{"compound": "Sr4Y4Mn2Fe3Zr3O24", "space_group": "P21/c", "method": "r2SCAN", "mass density [g/cm³]": 5.59, "energy above the convex hull of competing phases [meV/atom]": 31, "cohesive energy (E_coh) [eV per atom]": 6.31, "DOS(E_F) [per eV per atom]": 0.02}
{"compound": "NaYbScS3", "space_group": "C2/m", "system": "(131) surface", "method": "r2SCAN", "E_surf [J/m²]": 0.5}
{"compound": "MnGa3O6", "space_group": "P1", "method": "r2SCAN+U", "ΔE_f [eV per atom]": -2.1}
{"compound": "Cd2BeO3", "space_group": "Pmc21", "method": "r2SCAN", "volume [Å³ per atom]": 11}
{"compound": "PdB3", "space_group": "P4/mmm", "method": "r2SCAN", "mass density [g/cm³]": 5.75, "energy above the convex hull of competing phases [meV/atom]": 364, "cohesive energy (E_coh) [eV per atom]": 5.41, "DOS(E_F) [per eV per atom]": 0.53}
{"compound": "Ni11Sb", "space_group": "P-3m1", "method": "r2SCAN", "volume [Å³ per atom]": 11}
{"compound": "Sr8Ti8C9", "space_group": "P4/nmm", "method": "r2SCAN", "remark": "the magnetic order is undecided", "magnetization M [μ_B/atom]": 0.0}
{"compound": "Ca3CSe", "space_group": "Cm", "method": "r2SCAN", "volume [Å³ per atom]": 27}
{"compound": "Bi2ZrO5", "space_group": "R-3m", "method": "r2SCAN+rVV10", "ΔE_f [eV per atom]": -2.2}
{"compound": "MnFeF5", "space_group": "Cmcm", "system": "(001) face", "method": "r2SCAN+U", "remark": "perhaps lowered by a distortion", "E_surf [J/m²]": 0.5}
{"compound": "ScNbFe3Ni", "space_group": "R3m", "method": "revTPSS", "mass density [g/cm³]": 7.76, "DOS(E_F) [per eV per atom]": 0.86}
{"compound": "Ca2C", "space_group": "P42/mnm", "method": "HSE06", "calculated E_gap [eV]": 0.0}
{"compound": "Fe5Mo3O12", "space_group": "R-3", "method": "r2SCAN+U", "volume [Å³ per atom]": 11}
{"compound": "Zn3MoO6", "space_group": "P-421m", "method": "r2SCAN", "ΔE_f [eV per atom]": -1.8}
{"compound": "Ti2MnNiSi2", "space_group": "P21/m", "system": "double counting: fixed, bands: pbesol, kelvin: 600", "method": "PBEsol+DMFT at 600 K with a fixed double counting", "magnetic-ion share of the DMFT DOS at the gap edge where that share is smaller (0 if gapless or if a wide band sets the gap) [%]": 0.00}
{"compound": "SrB2O3(OH)2", "space_group": "P31m", "method": "HSE06", "calculated direct band gap [eV]": 8.90}